MgScIrSi in No. 216 / HSE06 / theoretical energy gap 1.27 eV
GeSnS$_2$Se$_2$ in No. 8 / GAM (remark: doubtful) / average electron effective mass 0.51 m₀
Ti$_4$AuAg in No. 65 / HSE06 / softest optical mode frequency at q = 0 (negative if unstable) 51.86 cm-1
CoPS in No. 31 / HSE06 / volume per atom 13.3 Å^3/atom
MgYNO in No. 123 / LDA / formation energy from the elements -2.59 eV/atom
Ag3Cd2BiO6 in C2/m, -1% biaxial strain in the (010) plane / HSE12 (remark: doubtful) / theoretical lowest direct band-gap energy E$_{dir}$ 1.360 eV
Au1 N2 Te1 in P-1 / rVV10 / formation energy from the elements 0.01 eV/atom
Zn6HfO8 in Fm-3m / r2SCAN+D3(BJ) / average electron effective mass 0.24 m₀
Cu3Au-type MnNi$_3$, +1.6% (001) biaxial strain / PBEsol+DMFT / largest paramagnetic-state d-shell local moment at long times 3.470 μB / maximum equal-time d-shell moment 3.644 μB
AlNbO$_4$ in No. 65 / PBEsol / isotropic aggregate V$_S$ 4.905 km/s / elastic Debye temperature θ$_D$ 746.7 K
Mg5ZnO6 in P-6m2, +1% biaxial strain in the (11-20) plane / HSE06 / theoretical energy gap 4.37 eV
ordered YSn$_{0.25}$Ge$_{0.75}$ in No. 8 / PBEsol / volume per atom 23.2 Å^3/atom
Ba$_4$Nb$_2$O$_9$ in No. 176 / r2SCAN+D3(BJ) / softest optical mode frequency at q = 0 (negative if unstable) 40.58 cm-1 / mean electronic dielectric constant ε$_∞$ 3.780 / direction-averaged n(0) 1.944 / n$_e$ − n$_o$ -0.110
In$_2$Ga$_2$P$_3$Sb in No. 38 / PBEsol / elastic Debye temperature θ$_D$ 298.5 K
K$_2$CdZnP$_2$ in No. 187 / TASK / orientationally averaged effective hole mass (harmonic average) 0.219 m₀
MgCdInBi in Pmmm, -2.4% uniaxial strain along [001], other dimensions held / HSE06 (remark: without LO-TO splitting) / highest phonon wavenumber at q = 0 (without LO–TO splitting) 173 cm-1
B2 CoGa in No. 221, [001], [110] shear strain component = +6.75% / SevenNet-l3i5 (machine-learned potential) (remark: without LO-TO splitting) / highest phonon wavenumber at q = 0 (without LO–TO splitting) 292 cm-1
AgNi in No. 221 / LDA / formation energy from the elements 0.29 eV/atom
Ti$_2$Pd$_2$Ni$_2$InAl in No. 115 / PET-OMat-S (machine-learned potential) / Voigt–Reuss–Hill shear modulus 38.02 GPa / VRH-averaged elastic modulus E 105.0 GPa / elastic constant C$_{11}$ 216.4 GPa / elastic constant C$_{12}$ 85.36 GPa / elastic constant C$_{13}$ 138.2 GPa / elastic constant C$_{33}$ 166.4 GPa
Cs2TeI6 in Fm-3m / PBEsol / bulk modulus 12 GPa
ordered NbW$_{0.5}$Mo$_{0.5}$ in No. 216 / PBEsol / bulk modulus 245 GPa
Cs2TeICl5 in I4mm / PET-MAD-S 1.6 (machine-learned potential) / bulk modulus 11 GPa
TaNbWCu$_3$ in No. 6 / HSE06 / theoretical energy gap 0.00 eV
Ga$_3$AlP$_2$As$_2$ in No. 156, under uniaxial strain of +2.4% in the [1-100] direction / PBEsol (remark: doubtful) / mean electronic dielectric constant ε$_∞$ 11.12 / direction-averaged n(0) 3.335
BaMg$_2$In$_2$ in No. 139 / PBEsol / formation energy from the elements -0.34 eV/atom
Ba$_4$SrAu$_2$S$_7$O in No. 8 / r2SCAN / softest optical mode frequency at q = 0 (negative if unstable) 33.69 cm-1
KNaCdSnS$_4$ in No. 82 / LDA (remark: doubtful: it relaxed to a cell whose proportions differ from the given one's by over 8%) / orientationally averaged effective hole mass (harmonic average) 0.776 m₀
ScCuSTe in No. 12 / PBEsol / bulk modulus 57 GPa
MgNbVO$_2$F$_8$ in No. 8, under uniaxial strain of +3.6% in the [100] direction / BEEF-vdW / volume per atom 16.2 Å^3/atom
LiCu$_2$PSe$_4$ in No. 121 / PET-MAD-S 1.6+D3(BJ) (machine-learned potential) / volume per atom 20.8 Å^3/atom
Ba$_3$SrNb$_2$O$_9$ in No. 164, +1.2% (0001) biaxial strain / MS-PBEl / theoretical energy gap 3.19 eV
ordered ZnS$_{0.2}$Te$_{0.8}$ in No. 82 / PBEsol / bulk modulus 55 GPa